Simulation summary

Crystal; Functional; Result
Fm-3m K2PtCl6(111) on Fm-3m HfO2(111); r2SCAN+rVV10; "work of interfacial separation 0.403 J m-2; shortest distance across the interface 3.03 Å; potential step due to the interface dipole -0.764 eV"
I-42d AgAlTe2(101)/P-3m1 HfS2(0001) heterojunction; r2SCAN+rVV10 with HSE06 band edges; "valence band offset Ev(AgAlTe2) − Ev(HfS2) 1.18 eV; conduction band offset Ec(AgAlTe2) − Ec(HfS2) 1.30 eV"